α-SnS (space group Pnma), +2.4% equibiaxial strain in (010), other strain components zero | DFT-PBEsol (remark: doubtful: it relaxed to a cell whose proportions differ from the given one's by over 8%) | E_strain 5.961 meV atom⁻¹ | average in-plane stress (σxx + σyy)/2 (tensile > 0) 1.542 GPa
corundum-type In2S3, (11-20) biaxial strain, ε = -3% | PBEsol+D3 | lowest ω_opt(Γ) (< 0 if imaginary) 57.61 cm-1
Ti2Ge (space group I4/mcm) | TM | density of electronic states g(E) within roughly 0.4 eV on either side of the Fermi level 0.620 states/eV per atom
Mg2CdSe2Te (space group Cmc21) | DFT-HSE06 | calculated bandgap 2.78 eV
Pb3SiGe4 (space group Amm2), cell parameters taken from Sn3SiGe4 | DFT-HSE06 | calculated bandgap 0.00 eV
RbOsF6 (space group R-3m), on the lattice of CsOsF6 | DFT (LDA) | magnetic moment 0.38 μB per atom
CsLiZnSe2 (space group I-4m2) | DFT-HSE06 | calculated bandgap 2.99 eV
Cr3W5 (space group Im-3m) | DFT-PBEsol | lowest ω_opt(Γ) (< 0 if imaginary) 109.3 cm-1
Pd2Au2Al (space group I4/mmm) | DFT-r2SCAN | electrical resistivity at 300 K 6.5 micro-ohm cm
BaSrAl4 (space group F-43m) | DFT-HSE06 | calculated bandgap 0.00 eV
YLu2F3Br6 (space group C2/m), +0.5% uniaxial strain along [001] | PET-OMAD-S+D3(BJ) (machine-learned potential) | volume per atom 26.1 Å3/atom
BaAgGa3 (space group Fmm2) | DFT-HSE06 | calculated bandgap 0.00 eV
Hg4SSe2Te (space group P2/m) | DFT-HSE06 (remark: doubtful) | density of electronic states g(E) within roughly 0.2 eV on either side of the Fermi level 0.390 states/eV per atom
TlInCd2F4Cl2 (space group I4mm), at 2 GPa | DFT-r2SCAN | volumetric change -4.139 %
Ta3W2Mo (space group P4/mmm) | SevenNet-l3i5 (machine-learned potential) | E_form -0.18 eV per atom
Cr3Si-type Mo3Sn, (110) biaxial strain, ε = +1.6% | HISS | density of electronic states g(E) within roughly 0.2 eV on either side of the Fermi level 0.474 states/eV per atom | E_strain 11.29 meV atom⁻¹ | average in-plane stress (σxx + σyy)/2 (tensile > 0) 6.839 GPa